Calculated properties

When TiCuZnIn (Pmmm) is calculated with PET-OMAD-S (machine-learned potential), the frequency of the lowest Γ-point optical mode (negative values denote imaginary frequencies) is 60.80 1/cm.
We ran PBEsol on V6WPt (I4/mmm) and found that its frequency of the lowest Γ-point optical mode (negative values denote imaginary frequencies) is 145.3 1/cm.
We ran PBEsol on ZnInAlS4 (I-4) and found that its frequency of the lowest Γ-point optical mode (negative values denote imaginary frequencies) is 88.77 1/cm, its average ε_∞ is 5.842, its polarization-averaged long-wavelength refractive index is 2.417 and its signed birefringence (n_ε − n_ω) is -0.013.
We ran PBEsol on MgMoO4 (Cmcm) and found that its frequency of the lowest Γ-point optical mode (negative values denote imaginary frequencies) is 105.8 1/cm, its average κ_L at room temperature is 7.084 W m⁻¹ K⁻¹ and its isotopically pure lattice thermal conductivity κ_pure at room temperature, averaged over x, y and z is 7.240 W m⁻¹ K⁻¹.
We ran HSE06 on RhPSe (P213) and found that its frequency of the lowest Γ-point optical mode (negative values denote imaginary frequencies) is 148.8 1/cm.
When Ti2Sn (I4/mmm) is calculated with PET-OMAD-S (machine-learned potential), the frequency of the lowest Γ-point optical mode (negative values denote imaginary frequencies) is 186.8 1/cm.
We ran PBEsol on TiAg2Au (I4/mmm) and found that its frequency of the lowest Γ-point optical mode (negative values denote imaginary frequencies) is 112.8 1/cm.
When VPtAl (F-43m) is calculated with PBEsol, the frequency of the lowest Γ-point optical mode (negative values denote imaginary frequencies) is 233.7 1/cm.